Y4SbS3 (Cmmm); HSE06; ΔH_f: -1.96 eV/atom
BaSrCaFeO₆ (F-43m); mBEEF; ΔH_f: -2.36 eV/atom
AgAlTe2 (I-42d); MS2 (remark: doubtful: it includes the strain energy of another functional's geometry); ΔH_f: -0.36 eV/atom
WPt₈ (I4/mmm); r²SCAN; ΔH_f: -0.21 eV/atom